First-principles data

| Crystal | Symmetry | System | Method | Remark | Result |
|---|---|---|---|---|---|
| α-cristobalite SiO2(101) surface with 4.9 single silanol groups/nm² | - | reaction Y-O-H* + GaMe3 → Y-O-GaMe2* + CH4 (next cycle's ligand exchange; following O-H* + YCp3 → O-Y(C5H5)2* + CpH and then O-Y(C5H5)2* + H2O → O-Y(C5H5)(OH)* + CpH and then O-Y(C5H5)(OH)* + H2O → O-Y(OH)2* + CpH; the grafted Y is bonded to three O and one OH of the surface), simulation cell of area 1.63 nm² | transition-state theory on RPBE//r2SCAN+rVV10 | r2SCAN+rVV10 missed its lab check on barriers; a surface group had already gained or lost an atom, unlike in the equation; the starting fragment isn't quite the equation's | log_10 r for barrier crossing from the gas phase (r in s⁻¹ per unoccupied site, p = 1 Torr, T = 200 °C) -7.9; log_10 r for barrier crossing from the gas phase (r in s⁻¹ per unoccupied site, p = 1 Torr, T = 300 °C) -6.5; log_10 r for barrier crossing from the gas phase (r in s⁻¹ per unoccupied site, p = 1 Torr, T = 400 °C) -5.5; log10(k_f/s⁻¹) at 100 °C starting from the adsorbed pre-reaction complex -1.1; log10(k_f/s⁻¹) at 200 °C starting from the adsorbed pre-reaction complex 2.0; log10(k_f/s⁻¹) at 300 °C starting from the adsorbed pre-reaction complex 4.0 |
| reaction N2H4* → 2 NH2* on Ru(0001) precovered with 2.0 tmm per nm² | - | 1.02 nm² cell, tmm: trimethylenemethane | optB88-vdW//rev-vdW-DF2 | not checked against measurements | energy change of the surface reaction, each species adsorbed on its own -1.86 eV |
| vacant O site near the boundary between HfO2 and GaN(0001) | - | 2.1 Å from the N-face GaN (000-1) interface (interface 2) into the amorphous HfO2, bonded to 3 Hf, E_F at the GaN VBM, O2-molecule reservoir | HSE06 | one site in one model; a lower structure may be missing; not checked against measurements | formation energy, charge state +2 1.10 eV |
| bare rutile SnO2(110) | - | ordered monolayer of the sulfonic acid C10H5F17O3S (R-SO3H → RSO3* + H*, R = 1H,1H,2H,2H-perfluorodecyl, H* on a surface anion), 3.11 molecules per nm², 2 per cell | BEEF-vdW on rev-vdW-DF2 geometries | this kind of calculation missed its lab check; sensitive to the slab's thickness; such changes were mostly too negative | Φ_coated − Φ_uncoated (step in E_vac at zero band bending) 0.18 eV |
| gaseous Ni(N2) | - | name: (dinitrogen)nickel | G0W0@ωB97X-D3(BJ)//ωB97X-D3(BJ) | not checked against measurements | binding energy of the occupied level numbered 7 from the HOMO, degenerate sets counted once 34.0 eV |
| the reaction BH3* → BH2* + H* on Rh(111) precovered with 1.3 hfac per nm² | - | 1.57 nm² cell, hfac: hexafluoroacetylacetonate | optB88-vdW//rev-vdW-DF2 | the same calculation in rev-vdW-DF2 missed its lab check on clean surfaces' barriers; any barrier to entering the layer is left out | transition-state level on the energy profile, with the gas-phase reactant as zero -2.39 eV |
| adsorbed bismuth cluster of 4 atoms on clean NiAl(110) | - | best structure from the search, no reaction with the substrate | RPBE | the same calculation in r2SCAN+rVV10 missed its lab check | per-atom dissociation energy of the supported cluster into isolated adatoms 0.15 eV; single-atom removal energy, referenced to an isolated adatom on the surface 0.31 eV; E_bind per atom, free-atom reference (positive = stable) 2.87 eV; energy required to break up into separate 2- and 2-atom clusters on the surface 0.22 eV |
| adsorbate-free W(110) surface | - | ordered monolayer of the thiol C11H25NS (R-SH → RS* + ½ H2, R = 11-aminoundecyl), molecules packed at 4.04 per nm², 2 to a cell | BEEF-vdW on rev-vdW-DF2 geometries | not checked against measurements | reaction energy per molecule relative to the uncoated surface and gas-phase molecules (negative = favorable) -2.79 eV; surface work function prior to functionalisation 5.07 eV |
| monoclinic ordered Sc0.125Al0.875N | Cm | K incorporated on the Al sublattice, ordered-alloy cell, site 2a, N coordination number 4, mean interatomic distance to these N atoms 1.91 Å | DD-RSH-CAM | a lower state may be missing | full width at half maximum of the emission band at 300 K for electron capture at charge -1 0.64 eV |
| cubic yttrium oxide | - | N incorporated on the O sublattice adjacent to Al incorporated on the Y sublattice, charge +2, C1 symmetry, local vibrational mode: the 2nd highest of 5, shared by the defect's Al and N | RPBE at r2SCAN's lattice | its lab check passed, but had no case like this | harmonic wavenumber 706 cm^-1 |
| gaseous MoCl3Br | - | name: bromotrichloromolybdenum | G0W0@ωB97X-D3(BJ)//ωB97X-D3(BJ) | not checked against measurements | binding energy of the occupied level numbered 1 from the HOMO, degenerate sets counted once 9.1 eV; binding energy of the occupied level numbered 2 from the HOMO, degenerate sets counted once 11.2 eV; binding energy of the occupied level numbered 3 from the HOMO, degenerate sets counted once 11.6 eV; binding energy of the occupied level numbered 4 from the HOMO, degenerate sets counted once 11.9 eV; binding energy of the occupied level numbered 5 from the HOMO, degenerate sets counted once 12.2 eV; binding energy of the occupied level numbered 6 from the HOMO, degenerate sets counted once 12.6 eV |
| ordered Hf0.5Zr0.5O2 | Pc | Co incorporated on the Hf sublattice, polar orthorhombic phase, Hf and Zr in alternate (001) planes, charge -3, spin 1, about C1 symmetry, nucleus: O with 1 Zr at 2.01 Å, 1 Hf at 2.04 Å and 1 Co at 2.07 Å, 2.07 Å from the atom with the most spin | HSE06 | - | smallest-magnitude principal value of the ¹⁷O hyperfine tensor -9.81 MHz; ¹⁷O A-tensor eigenvalue of intermediate magnitude -10.1 MHz; oxygen-17 hyperfine interaction tensor eigenvalue farthest from zero -14.5 MHz; core correction A_1c to the ¹⁷O Fermi-contact hyperfine coupling 0.37 MHz |
| pristine β-Ga2O3(010) | - | surface Ga atom (bonded to 5 O; 1.7 Å below the adsorbate-free surface's top heavy atom) beside intact adsorbed hexafluoroacetylacetone (enol), 0.73 nm⁻² coverage | HSE06 ΔSCF on r2SCAN+rVV10 geometries | its lab check passed, but had no case like this; the surface is metastable, as it has a lower form; at best metastable, as a reacted form is lower; a bond of the surface opens | Ga 2p3/2 binding energy shift relative to the substrate peak 0.04 eV |
| non-crystalline Ga-Zn oxide of metal composition Ga:Zn = 1:2 | - | O atom (of a hydroxyl; neighbours Ga at 1.85 Å (which has 4 O), Zn at 2.00 Å (4 O), Zn at 2.32 Å (5 O); H at 1.002 Å; 1.0 Å from the defect) at interstitial H (charge +1; as a hydroxyl; nearest metals Zn at 2.2 Å, Ga at 2.5 Å, Zn at 2.5 Å, Zn at 2.9 Å and Ga at 3.0 Å) | HSE06 on r2SCAN geometries | such values missed their lab check; a learned potential made the glass; the sign means little, as η is near 1 | ¹⁷O quadrupolar coupling constant C_Q 4.88 MHz; EFG asymmetry parameter η 0.93 |
| transition state of the gas-phase oxidative addition Rh(MeCp) + CH3CH2I → Rh(C2H5)(MeCp)I | - | along the triplet reaction path | ωB97X-D3(BJ) | - | length of the C-I bond being cleaved 2.27 angstrom; order of the breaking carbon-iodine bond from Mayer analysis 0.82; r(Rh–C) for the bond being formed 2.40 angstrom; Mayer bond order of the incipient Rh···C bond 0.27; r(Rh–I) for the bond being formed 2.62 angstrom; Mayer bond order of the incipient Rh···I bond 0.53 |
| Ti2N | P42/mnm | interstitial Cl, another low site, Cl next to 6 Ti and 2 N, 1.77 Å from the nearest ideal Ti site | PBEsol on rescaled r2SCAN geometries | not checked against measurements; the lowest interstitial has a host atom off its site, which may take a high barrier to reach | energy relative to r2SCAN's most stable site (Cl next to 6 Ti, host N displaced off the lattice sites), without zero-point energy 0.18 eV |